Relaxed structures from a DFT study of randomly placed Ru atoms on Ta sites in Ta2N (P-3m1); 12.1 per 100 lattice sites, or 18% of the Ta sites

They can include metastable forms, forms that only their symmetry keeps from distorting, and reference structures, such as a clean host or a free molecule. Many lattices were held, and may come from another functional. Learned potentials proposed many of the starting structures, and made any amorphous part.

A periodic cell (66 N, 24 Ru and 108 Ta atoms), relaxed in PBEsol with the lattice free:
198
Lattice="6.0591 -5.2498 9.7609 9.0764 10.5005 0.0077 -7.5588 7.8787 9.7536" pbc="T T T"
Ta 0.021 1.732 1.244
Ta 4.525 4.419 1.259
Ta 5.999 7.044 1.268
Ta 7.493 9.532 1.323
Ru 9.195 9.024 3.231
Ru 1.252 1.06 3.407
Ru 6.224 8.715 3.526
Ta 4.5 0.822 3.636
Ta 2.978 3.399 3.568
Ta 1.4 6.102 3.631
Ta 4.489 6.15 3.632
Ta 7.497 6.316 3.614
Ta 3.027 8.654 3.634
Ta 4.548 11.149 3.587
Ta 7.599 11.271 3.644
Ta -0.056 3.516 3.653
Ta 6.046 3.542 3.667
N 2.957 0.012 4.839
N 2.988 5.177 4.787
N 4.524 7.934 4.823
N 6.078 10.474 4.814
N 4.57 12.956 4.806
N -1.604 2.527 4.912
N 1.499 2.603 4.895
N 4.522 2.627 4.869
N 7.539 2.655 4.922
N 6.053 5.342 4.9
N 8.997 5.38 4.877
N 1.46 7.904 4.884
N 10.592 7.872 4.932
N 3.066 10.444 4.85
N 9.072 10.426 4.909
N 0.003 5.209 4.977
N 7.538 7.885 5.053
Ru 4.549 -0.886 6.045
Ta 1.489 -0.862 6.084
Ta -0.028 1.693 6.1
Ta 3.03 1.684 6.099
Ta 6.019 1.723 6.104
Ta -1.572 4.328 6.142
Ta 1.536 4.348 6.148
Ta 4.493 4.439 6.099
Ta 7.568 4.443 6.12
Ta 12.136 6.936 6.139
Ta -0.028 6.993 6.118
Ta 5.909 7.19 6.088
Ta 1.615 9.635 6.087
Ru 4.544 14.795 6.135
Ru 2.801 6.865 6.188
Ta 9.07 7.066 6.155
Ta 5.865 12.086 6.172
Ru 4.533 9.614 6.334
Ru 7.521 9.7 6.256
Ru 2.845 12.393 6.45
Ta 6.011 -1.798 8.443
Ru 8.985 3.325 8.351
Ta 1.599 6.085 8.445
Ta 4.615 6.111 8.422
Ru 10.776 6.278 8.393
Ta 3.191 8.745 8.424
Ru 4.744 11.485 8.439
Ta 3.033 -1.746 8.48
Ta 1.533 0.846 8.459
Ta 4.539 0.857 8.489
Ta 7.543 0.854 8.48
Ta 6.07 3.441 8.503
Ta -2.997 3.503 8.495
Ta 0.031 3.518 8.513
Ta 3.013 3.515 8.498
Ta 11.88 3.641 8.468
Ta -4.527 6.082 8.496
Ta 13.596 6.134 8.51
Ta -1.51 6.152 8.477
Ta 9.103 8.72 8.534
Ta -2.977 8.773 8.506
Ta 0.066 8.797 8.507
Ta 6.131 8.811 8.501
Ta -1.504 11.416 8.518
Ta 7.617 11.375 8.506
Ta 3.141 13.93 8.466
Ta 7.707 5.984 8.557
Ta 1.671 11.386 8.563
Ta -0.037 14.073 8.552
N 9.289 5.251 9.54
N 3.16 10.492 9.489
N 1.588 7.861 9.615
N 6.044 -0.028 9.696
N 1.529 2.602 9.679
N 4.576 2.603 9.738
N 7.496 2.572 9.704
N 6.103 5.197 9.674
N 0.013 5.29 9.664
N 3.093 5.277 9.679
N -4.502 7.844 9.724
N 0.083 10.532 9.726
N 1.524 13.148 9.681
N 3.061 15.706 9.747
N -0.108 15.81 9.718
N 4.512 -2.621 9.791
N 7.532 -2.609 9.755
N 3.033 0.01 9.773
N 9.06 0.063 9.794
N -1.515 2.605 9.774
N 10.533 2.651 9.755
N -2.991 5.222 9.782
N 12.098 5.247 9.828
N 15.083 5.243 9.777
N 7.62 7.802 9.753
N -1.454 7.891 9.753
N 4.593 7.901 9.762
N 10.62 7.955 9.818
N -2.995 10.519 9.777
N 6.134 10.453 9.779
N 9.095 10.514 9.763
N 4.546 13.14 9.773
N -1.512 13.157 9.803
Ta 4.584 4.41 10.939
Ta 0.096 6.983 10.935
Ta 3.01 6.979 10.941
Ta 5.966 12.168 10.924
Ta 4.589 -0.814 11.007
Ta 7.532 -0.817 10.993
Ta 0.044 1.82 11.003
Ta 3.062 1.85 10.995
Ta 9 1.886 10.965
Ta -1.416 4.382 10.996
Ta 9.14 6.911 10.987
Ta -6.068 6.982 11.008
Ta -2.992 7.006 11.001
Ta 6.06 7.003 10.953
Ta 12.094 6.98 11.01
Ta -4.513 9.626 10.968
Ta -1.437 9.641 10.993
Ta 7.569 9.564 11.041
Ta 0.09 12.236 11.012
Ta 1.533 14.84 10.96
Ta 1.499 -0.763 11.078
Ru 10.411 4.534 11.11
Ru 4.045 9.686 11.099
Ta 4.552 14.839 11.053
Ru 6.319 2.115 11.418
Ru 1.353 9.862 11.533
Ru 2.889 12.283 11.512
Ru 1.578 4.266 11.579
Ru 7.579 4.638 11.575
Ru 6.014 8.8 12.772
Ru 4.284 0.794 12.896
Ru 1.513 0.633 13.298
Ta 1.506 6.161 13.336
Ta 3.187 8.711 13.335
Ta 6.105 13.924 13.278
Ta 3.025 -1.729 13.422
Ta 5.95 3.494 13.419
Ta -4.543 6.142 13.447
Ta -1.524 6.134 13.398
Ta 4.599 6.182 13.437
Ta 7.615 6.178 13.444
Ta 0.113 8.828 13.372
Ta 4.607 11.282 13.381
Ta 7.569 11.279 13.377
Ta 3.009 14.047 13.425
Ta 0.069 3.45 13.46
Ta 3.048 3.5 13.494
Ta 9.118 8.689 13.497
Ta 1.604 11.442 13.511
N 3.195 0.039 14.529
N -3.028 5.146 14.572
N 0.015 5.245 14.631
N 3.03 5.292 14.62
N -1.466 7.917 14.58
N 4.592 13.122 14.58
N -1.493 2.553 14.651
N 1.549 2.555 14.664
N 4.544 2.59 14.717
N 6.115 5.277 14.692
N 1.557 7.917 14.673
N 7.601 7.867 14.735
N 3.079 10.468 14.652
N 6.111 10.483 14.72
N 9.066 10.453 14.665
N 4.541 7.838 14.773
Ta 0.046 1.678 15.894
Ta 3.047 1.681 15.86
Ta -1.52 4.37 15.852
Ta 1.565 4.408 15.899
Ta 3.002 6.94 15.946
Ta -0.042 7 15.874
Ta 6.069 6.973 15.93
Ta 4.555 9.626 15.893
Ta 7.58 9.581 15.947
Ta 1.556 9.698 15.901
Ta 6.048 12.265 15.919
Ru 4.517 4.35 15.964
Ru 3.14 12.247 16.029
Ta 0.014 3.486 18.262
Ta 1.51 6.139 18.317
Ta 3.002 8.787 18.269
Ta 7.549 11.366 18.309

A periodic cell (66 N, 24 Ru and 108 Ta atoms), relaxed in PBEsol with the lattice free:
198
Lattice="10.5966 7.8577 0.0163 -4.5781 7.928 9.7918 7.5834 -7.856 9.7121" pbc="T T T"
Ru 4.626 4.415 1.236
Ta 9.103 7.002 1.25
Ta 3.073 1.776 1.27
Ru 7.577 4.152 1.66
Ta 3.021 -1.619 3.554
Ru 1.413 0.905 3.603
Ta 4.547 0.913 3.603
Ru 7.504 0.926 3.575
Ta 3.013 3.503 3.609
Ta 6.077 3.505 3.64
Ta 4.446 6.037 3.604
Ta 10.691 6.242 3.61
Ta 0.02 3.512 3.66
Ta 9.078 3.558 3.667
Ta 7.56 6.195 3.655
Ta 9.133 8.809 3.68
N 4.469 -2.566 4.825
N 10.585 2.581 4.786
N 1.507 2.675 4.848
N 9.164 5.295 4.823
N 12.12 5.272 4.755
N 4.502 7.811 4.813
N 3.017 0.024 4.892
N 5.916 -0.004 4.943
N 9.097 0.059 4.888
N 4.439 2.596 4.939
N 7.565 2.665 4.901
N -0.029 5.259 4.936
N 3.011 5.272 4.933
N 6.035 5.265 4.886
N 7.624 7.927 4.911
N 10.642 7.93 4.947
N 9.05 10.53 4.91
Ta 6.019 -3.461 6.017
Ta 7.522 -0.799 6.056
Ta 2.784 1.672 6.149
Ta 6.02 1.78 6.112
Ta 9.091 1.811 6.117
Ta 12.052 1.797 6.078
Ta 1.505 4.436 6.115
Ta 13.48 4.436 6.09
Ta 7.627 4.496 6.144
Ta 9.2 7.029 6.098
Ta 6.024 7.056 6.095
Ta 7.444 9.655 6.134
Ta 4.432 -0.901 6.195
Ta -1.554 4.415 6.184
Ta 4.547 4.358 6.171
Ta -0.025 7.073 6.155
Ta 3.051 7.071 6.162
Ru 12.151 6.808 6.258
Ru -0.332 1.938 6.506
Ru 10.465 4.525 6.633
Ru 4.695 9.788 6.885
Ru 7.836 -4.541 8.023
Ru 8.931 -1.873 8.208
Ru -1.682 5.796 8.223
Ru 7.51 5.878 8.204
Ru 6.506 8.461 8.283
Ru 6.222 13.7 8.272
Ru 1.689 0.926 8.358
Ta 6.175 -1.769 8.455
Ta 11.983 -1.835 8.479
Ta 2.994 -1.707 8.505
Ta 7.63 0.826 8.517
Ta 10.559 0.823 8.501
Ta 13.619 0.794 8.46
Ta 4.533 0.894 8.497
Ta 16.67 0.886 8.504
Ta 6.05 3.487 8.504
Ta 9.13 3.535 8.532
Ta 12.184 3.469 8.522
Ta 15.242 3.492 8.474
Ta 2.974 3.552 8.528
Ta 4.675 6.243 8.52
Ta -0.03 8.722 8.519
Ta 3.033 8.787 8.509
Ta 9.05 8.775 8.499
Ta 0.027 3.496 8.569
Ta 1.438 6.099 8.583
Ta 10.553 6.216 8.553
Ta 7.436 11.313 8.58
Ta 4.455 11.409 8.697
N 10.525 -2.604 9.643
N 13.629 -2.57 9.561
N 12.093 5.293 9.643
N 9.066 -5.29 9.702
N 4.564 -2.595 9.656
N 12.133 -0.055 9.721
N 6.032 -0.01 9.747
N 15.141 -0.026 9.729
N 13.691 2.578 9.656
N -0.131 5.324 9.708
N 3.095 5.332 9.69
N 4.689 13.297 9.684
N 7.547 -7.766 9.772
N 6.049 -5.263 9.804
N 7.553 -2.547 9.809
N 3.025 0.014 9.776
N 9.101 0.079 9.844
N 1.476 2.638 9.77
N 10.624 2.639 9.754
N 4.498 2.671 9.76
N 7.585 2.655 9.758
N 6.026 5.286 9.792
N 9.11 5.302 9.784
N 1.474 7.909 9.805
N 10.493 7.924 9.79
N -1.517 7.982 9.84
N 4.495 7.957 9.795
N -0.024 10.501 9.803
N 2.951 10.543 9.822
N 9 10.529 9.826
N 7.558 13.229 9.811
N 7.557 7.901 9.95
N 5.95 10.66 9.973
Ta 9.115 -3.442 10.837
Ta 13.66 -1.026 10.939
Ta 12.171 1.748 10.923
Ta 7.637 -6.11 11.049
Ta 6.03 -3.503 10.956
Ta 4.517 -0.91 10.996
Ta 10.611 -0.885 10.977
Ta 2.939 1.736 10.951
Ta 6.037 1.782 10.982
Ta 15.089 1.757 10.995
Ta 4.485 4.404 11.018
Ta 10.757 4.437 10.997
Ta -1.549 4.465 10.987
Ta 7.541 4.468 10.96
Ta -0.076 7.011 10.993
Ta 2.981 6.979 11.011
Ta 10.574 9.597 10.992
Ta 7.603 -0.803 11.065
Ta 9.097 1.847 11.052
Ru 12.202 6.858 11.121
Ru 5.904 6.974 11.131
Ta 9.01 7.008 11.061
Ru -3.073 7.081 11.112
Ta 4.491 9.577 11.108
Ta 7.418 9.614 11.071
Ta 1.518 9.679 11.077
Ta 6.014 12.463 11.082
Ru 1.442 4.425 11.166
Ru 13.834 4.553 11.432
Ru 9.136 -2.075 12.911
Ru 6.148 8.938 13.222
Ta 4.579 0.949 13.322
Ta 12.055 3.418 13.327
Ta 15.078 3.591 13.337
Ta 6.138 -1.705 13.409
Ta 1.503 0.9 13.357
Ta 7.602 0.891 13.423
Ta 10.554 0.851 13.388
Ta 13.603 0.88 13.376
Ta -0.017 3.609 13.383
Ta 3 3.622 13.395
Ta 6.044 3.601 13.373
Ta 9.033 3.589 13.364
Ta 13.562 6.14 13.398
Ta 10.605 6.172 13.381
Ta 1.481 6.278 13.404
Ta 7.513 6.268 13.427
Ta 4.56 6.374 13.379
Ta 9.005 8.821 13.384
Ta 7.49 11.425 13.383
N 12.081 5.202 14.534
N 4.528 -2.569 14.629
N 3.024 0.087 14.558
N 6.016 0.072 14.647
N 10.567 2.638 14.555
N 1.474 2.657 14.587
N 4.525 2.708 14.616
N 7.559 2.675 14.619
N 13.607 2.655 14.563
N 9.07 5.329 14.608
N 3.048 5.381 14.606
N 5.998 5.352 14.62
N 9.034 10.59 14.634
N 9.089 0.048 14.688
N 7.648 7.925 14.737
N 10.61 7.919 14.668
Ta 2.997 1.847 15.84
Ta 10.62 4.39 15.818
Ta 13.536 4.431 15.848
Ta 4.427 -0.787 15.856
Ta 6.056 1.852 15.903
Ta 9.163 1.855 15.876
Ta 7.555 4.449 15.86
Ta 9.18 7.024 15.908
Ta 6.057 7.126 15.888
Ta 10.546 9.712 15.864
Ta 4.509 4.545 15.959
Ru 11.998 7.299 16.302
Ru 6.024 3.185 18.113
Ta 4.523 0.848 18.327
Ta 8.984 3.576 18.274
Ta 10.713 6.142 18.252

A periodic cell (66 N, 24 Ru and 108 Ta atoms), relaxed in PBEsol with the lattice free:
198
Lattice="-6.072 5.3238 9.7695 -10.5615 -7.8627 -4.9104 3.0711 -10.4811 9.702" pbc="T T T"
Ta -10.569 -9.51 -1.321
Ta -11.949 -6.996 -1.342
Ru -8.892 -6.851 -1.307
Ta -4.57 -4.397 -1.319
Ta -7.658 -4.244 -1.3
N -9.038 -10.413 -0.134
N -12.03 -5.241 -0.118
N -6.113 -5.17 -0.078
N -7.492 -7.873 0.01
N -10.54 -7.841 0.001
N -9.078 -5.132 0.014
N -4.518 -2.659 -0.035
Ta -9.028 -8.789 1.192
Ta -7.531 -6.097 1.163
Ta -10.6 -6.047 1.187
Ta -3.026 -3.627 1.198
Ta -6 -3.463 1.222
Ta -1.484 -0.861 1.169
Ta -6.006 -8.782 1.27
Ru -4.628 -6.271 1.296
Ta -9.137 -3.412 1.29
Ru -4.262 -0.775 1.61
Ru -7.589 -11.564 1.743
Ru -6.29 -1.827 3.244
Ta -5.892 -6.896 3.513
Ta -7.366 -14.816 3.631
Ta -5.864 -12.271 3.565
Ta -9.039 -12.22 3.593
Ta -4.408 -9.682 3.617
Ta -10.519 -9.567 3.613
Ta -7.496 -9.57 3.6
Ta -9.02 -6.963 3.583
Ta -12.114 -6.935 3.566
Ta -2.902 -6.923 3.591
Ta -10.553 -4.308 3.575
Ta -7.561 -4.31 3.623
Ta -4.565 -4.255 3.565
Ta -1.451 -4.335 3.634
Ta -9.102 -1.658 3.622
Ta -3.095 -1.699 3.588
Ta -4.561 0.911 3.639
Ta -13.588 -4.299 3.674
N -7.444 -7.772 4.729
N -8.968 -15.742 4.768
N -7.528 -13.099 4.842
N -4.412 -13.047 4.799
N -9.016 -10.519 4.81
N -4.478 -7.861 4.802
N -1.462 -7.905 4.794
N -10.593 -7.836 4.81
N -3.033 -5.18 4.795
N 0.218 -5.154 4.753
N -10.633 -2.531 4.847
N -2.973 0.046 4.834
N -6.181 -15.886 4.947
N -6.037 -10.543 4.86
N -9.123 -5.251 4.896
N -12.059 -5.227 4.871
N -6.032 -5.208 4.87
N -7.553 -2.56 4.852
N -4.462 -2.611 4.946
N -1.484 -2.579 4.866
N -13.632 -2.505 4.884
N -9.082 0.064 4.906
N -6.057 0.078 4.88
N -2.999 -10.395 4.963
Ta -6.068 -8.733 6.006
Ru -1.469 -6.112 6.026
Ru -5.898 -14.065 6.097
Ru -9.234 -13.992 6.118
Ta -7.645 -11.46 6.095
Ta -4.518 -11.385 6.111
Ta -1.475 -11.268 6.082
Ru -9.003 -8.835 6.112
Ta 0.026 -8.679 6.052
Ta -2.939 -8.619 6.097
Ta -10.684 -6.245 6.106
Ta -7.576 -6.14 6.053
Ta -4.47 -6.08 6.064
Ta 1.561 -6.059 6.114
Ta -15.178 -3.458 6.099
Ta -12.127 -3.466 6.071
Ta -9.116 -3.459 6.095
Ta -6.017 -3.454 6.113
Ta -2.935 -3.541 6.13
Ta 0.081 -3.493 6.064
Ta -10.597 -0.804 6.121
Ta -7.503 -0.834 6.13
Ta -4.533 -0.832 6.084
Ta -2.987 1.816 6.064
Ta -6.035 1.853 6.098
Ru -13.713 -5.913 6.191
Ta -1.53 -0.866 6.164
Ta -13.839 -0.825 6.208
Ru -12.266 -8.922 6.252
Ru -7.703 -16.215 6.418
Ru -10.784 -11.171 6.413
Ru -8.881 -12.126 8.342
Ta -10.373 -9.443 8.296
Ta -10.385 -14.735 8.404
Ta -7.472 -14.699 8.373
Ta 1.605 -9.595 8.39
Ta -7.525 -9.509 8.435
Ta -4.541 -9.535 8.395
Ta -13.431 -9.422 8.437
Ta 0.034 -6.979 8.407
Ru -11.996 -6.858 8.366
Ta -9.024 -6.936 8.445
Ta -5.983 -6.89 8.428
Ta -14.904 -6.764 8.405
Ta -1.44 -4.36 8.387
Ta -10.553 -4.347 8.428
Ta -7.593 -4.327 8.441
Ta -4.523 0.965 8.445
Ta -6.128 3.531 8.435
Ta -5.992 -12.155 8.455
Ta -2.956 -12.169 8.477
Ta 0.01 -12.222 8.453
Ta -11.88 -12.101 8.455
Ta -1.469 -9.563 8.475
Ta -2.968 -6.903 8.464
Ta -4.518 -4.32 8.5
Ta -13.551 -4.225 8.46
Ta -9.062 -1.657 8.499
Ta -6.042 -1.691 8.535
Ta -3.006 -1.724 8.491
Ta -12.072 -1.641 8.536
Ta -7.547 0.936 8.487
N -13.554 -7.739 9.647
N -0.009 -5.274 9.633
N -10.447 -13.054 9.65
N -7.52 -13.076 9.697
N -4.499 -13.059 9.725
N -12.013 -10.372 9.682
N -9.105 -10.388 9.679
N -6.022 -10.415 9.723
N -3.044 -10.393 9.654
N 0.049 -10.442 9.692
N -10.542 -7.88 9.711
N -7.531 -7.799 9.681
N -4.499 -7.771 9.716
N -1.442 -7.807 9.729
N -6.062 -5.176 9.713
N -2.955 -5.161 9.737
N -12.091 -5.106 9.666
N -10.591 -2.595 9.7
N -7.565 -2.562 9.739
N -1.479 -2.624 9.727
N -9.108 0.082 9.706
N -6.028 0.066 9.735
N -3.02 0.053 9.744
N -4.615 2.682 9.726
N -6.056 5.248 9.68
N -9.109 -5.178 9.757
N -4.514 -2.573 9.781
N -7.598 2.663 9.762
Ta -7.629 -11.322 10.804
Ta -10.685 -6.143 10.82
Ta -4.439 -11.303 10.949
Ta -2.99 -8.694 10.922
Ta 0.112 -8.715 10.942
Ta -6.06 -8.642 10.947
Ta -7.575 -6.052 10.936
Ta -1.417 -6.03 10.967
Ta -6.036 -3.497 11.007
Ta -2.983 -3.488 11.006
Ta -9.07 -3.375 11.009
Ta -4.477 -0.767 10.967
Ta -6.066 1.757 11.001
Ru -10.708 -11.515 11.063
Ru -12.389 -8.643 11.112
Ta -9.424 -8.897 11.234
Ru -4.258 -6.138 11.193
Ru -7.34 -1.068 11.274
Ru -9.271 -13.798 11.429
Ru -7.274 -9.649 12.795
Ru -8.942 -7.267 12.972
Ru -7.638 -4.704 13.057
Ta -12.045 -12.132 13.305
Ta -9.066 -12.034 13.319
Ta -4.494 -9.564 13.338
Ru -10.615 -9.526 13.295
Ta -3.007 -6.848 13.321
Ta -6.132 -6.941 13.377
Ta -4.572 -4.271 13.382
Ta -6.074 -1.605 13.425
N -1.419 -7.744 14.511
N -4.534 -7.794 14.565
N -6.061 -5.122 14.593
N -2.921 -5.115 14.583
N -4.473 -2.476 14.591
N -9.159 -10.46 14.719
N -7.589 -7.714 14.672
Ta -9.086 -8.667 15.764
Ta -6.042 -8.681 15.824
Ta -1.407 -6.07 15.838
Ta -4.478 -6.031 15.81
Ta -2.951 -3.376 15.816
